DFT results

Calculations on ZnCl(H2O)5⁺ (aq) (six-coordinate octahedral, total spin 0) with B3LYP-D4/C-PCM with 12 explicit outer waters yield a mean bond length from Zn to Cl of 2.448 Å, a mean bond length from Zn to water of 2.166 Å, a number of hydrogen bonds donated to the outer waters of 10 and a number of hydrogen bonds accepted from the outer waters of 7.